First-principles data

AgCu₂PSe₄ in I-42m was studied in r²SCAN, where its volume equals 21.8 Å³ per atom.
Within r²SCAN+SOC, n-type carriers in cubic Br₃CsSn (remark: The undoped crystal's own electrons and holes change the coefficient by 10 μV/K or more up to 10¹⁸ per cm³ at 600 K and up to 10¹⁹ at 900 K, and the second set's often at heavier doping and lower temperature too. Those values, of which some even have their sign reversed, hang on the gap, and on giving electrons and holes the same relaxation time. r2SCAN usually makes a gap too narrow. HSE06 gives these bands a gap of 0.34 eV) is found to have a Seebeck coefficient at 300 K (doping 1e+18 per cm³) of -176 μV/K, a Seebeck coefficient at 300 K (doping 1e+19 per cm³) of -105 μV/K and a Seebeck coefficient at 300 K (doping 1e+20 per cm³) of -55 μV/K.
AgAsMgO₄ in I-4 was studied in r²SCAN, where its refractive indices for light polarised (across c) equals 1.688 and its refractive indices for light polarised (along c) equals 1.699.
Within r²SCAN+rVV10, KNdSiS4 in P21 (at 300 K) is found to have a cubic forces at classical thermal displacements percent of harmonic of 18, a four phonon percent of heat carrying phonons scattering of 8 and a tunnelling percent of conductivity of 12.